DFT results

r2SCAN+rVV10 run on wurtzite CoO(0001) with 5.7 bridging OH per nm² (a model of cobalt's native oxide), reaction Mo(NtBu)2(NMe2)2 → Mo(NtBu)2(NMe2)* + NMe2* (Mo(NtBu)2(NMe2)2 = bis(tert-butylimido)bis(dimethylamido)molybdenum), 1.40 nm² cell finished: Bader partial charge on the reacting Co atom in the transition-state structure = 1.29 e, Bader partial charge on the reacting O atom in the transition-state structure = -1.24 e, Bader partial charge on the reacting Mo atom in the transition-state structure = 2.34 e, Bader partial charge on the reacting N atom in the transition-state structure = -1.15 e
r2SCAN+rVV10 run on Co (0001), bare, reaction CoCp2 → C10H9Co* + H* (by C-H scission; CoCp2 = bis(cyclopentadienyl)cobalt) at a full inhibitor layer of acetic acid (bound by AcOH → C2H3O2* + ½ H2; 6.8 per nm²), surface cell area 1.47 nm² (remark: an unconfirmed saddle; the inhibitors move aside, over an unknown barrier) finished: Bader partial charge on the reacting Co atom in the transition-state structure = 0.05 e, Bader partial charge on the reacting C atom in the transition-state structure = -0.35 e, Bader partial charge on the reacting H atom in the transition-state structure = -0.03 e